First-principles data

compound & space group & theory & result \\
\hline
Mn2EuO5 & Pbam, #55 & r²SCAN+U & nearest-neighbour Mn–O distance 1.88 Å; nearest-neighbour Eu–O distance 2.36 Å \\
FrEuMo2O8 & P-3m1 & r²SCAN+U & nearest-neighbour Mo–O distance 1.72 Å; nearest-neighbour Eu–O distance 2.30 Å; nearest-neighbour Fr–O distance 3.36 Å \\
BeCd3Te4 & I-42m, #121 & r²SCAN+rVV10 & nearest-neighbour Be–Te distance 2.46 Å; nearest-neighbour Cd–Te distance 2.81 Å \\
Ga4RhCa & Pmma, #51 & r2SCAN & nearest-neighbour Rh–Ga distance 2.37 Å; nearest-neighbour Ca–Rh distance 2.94 Å \\
Sc6Ru5Pt & Cmmm & r2SCAN & nearest-neighbour Sc–Ru distance 2.74 Å; nearest-neighbour Sc–Pt distance 2.80 Å \\
Sr8Sb5S & I-4, #82 & r²SCAN+rVV10 & nearest-neighbour Sr–S distance 3.12 Å; nearest-neighbour Sr–Sb distance 3.27 Å \\
Mg3Zn3As4 & Cm & r2SCAN & nearest-neighbour Zn–As distance 2.40 Å; nearest-neighbour Mg–As distance 2.52 Å \\
AuIrCa2 & P4/mmm, #123 & r2SCAN & nearest-neighbour Ca–Ir distance 2.94 Å; nearest-neighbour Ca–Au distance 3.13 Å \\
GaZn2Cu & Cmcm, #63 & r2SCAN & nearest-neighbour Cu–Ga distance 2.41 Å; nearest-neighbour Cu–Zn distance 2.51 Å \\
AgRhCa4 & C2/c, #15 & r2SCAN & nearest-neighbour Ca–Rh distance 2.89 Å; nearest-neighbour Ca–Ag distance 3.11 Å \\
C6H13Cl2CoN5O4 & P-1, #2 & r²SCAN+rVV10 & nearest-neighbour Co–O distance 2.06 Å; nearest-neighbour H–Cl distance 2.18 Å \\
Au2Pt2La7 & Imm2, #44 & r2SCAN & nearest-neighbour La–Pt distance 2.93 Å; nearest-neighbour La–Au distance 3.02 Å \\